Calculated properties

At the DFT-PBEsol level, the (10-13) twin boundary in WC-type WC (remark: not checked against measurements) shows a work of separation per unit area of 7.18 J/m2. According to DFT-HSE06, a Si atom (bonded to 3 Si at 2.35 to 2.37 Å; 0.0 Å from the defect's centre; 0.6 Å into the Si from the interface) at a Si dangling bond (backed by three Si, a centre of the Pb family) (charge -1; 0.6 Å into the Si from the interface) in a stack of SiO2/Si(110) (remark: one small model of the interface) has a ground-state IAO charge of Si of -0.35 e. According to ωB97M-V//ωB97X-D3(BJ), the gas-phase dissociation GeCl3(OiPr) → GeCl3 + OiPr (remark: not checked against measurements) has a 0 K bond dissociation energy of 3.68 eV. According to HSE06-D3(BJ) on r²SCAN+rVV10 geometries, a single InSe sheet on a polar monolayer Al2Te3 substrate of the α-In2Se3 structure type (1×1 on 1×1 supercell, polar layer strained to match, polarization pointing away from InSe, which sits on the sixfold-coordinated side) (remark: not checked against measurements) has a voltage of the top-side vacuum with respect to the bottom-side vacuum of -1.522 V.